rev-vdW-DF2 run on H2O2 adsorbed on Rh(111) precovered with 1.9 acac per nm², 1.57 nm² cell, acac: acetylacetonate (remark: an adsorbed state may be short-lived) finished: Bader charge on the adsorbate (net) = 0.04 e, change in surface work function after adsorption = -0.14 eV, harmonic ν_max of the adsorbate = 3188 cm-1
rev-vdW-DF2 run on adsorbed cyclo-CH2CH2CH2CH2CH on the (100) surface of iridium finished: Bader charge on the adsorbate (net) = 0.04 e, ΔΦ (after minus before adsorption) at one adsorbate per 1.19 nm² = -0.89 eV, harmonic ν_max of the adsorbate = 3005 cm-1